(101) surface of α-cristobalite SiO2 with 4.9 Q³ silanols per nm², reaction O-SiH2(NHtBu)* + N2O → O-SiH(NHtBu)(OH)* + N2 (oxidant's insertion; following O-H* + SiH2(NHtBu)2 → O-SiH2(NHtBu)* + tBuNH2; the grafted Si is bonded to one O of the surface), 1.63 nm² cell / transition-state theory on HSE06-D3(BJ)//r2SCAN+rVV10 with a CCSD(T) cluster correction (remark: not checked against measurements; a lower path may exist) / log10 of the first-order rate constant in s⁻¹ for barrier crossing from the adsorbed state at 300 °C: -5.1 / log10 of the first-order rate constant in s⁻¹ for barrier crossing from the adsorbed state at 400 °C: -2.4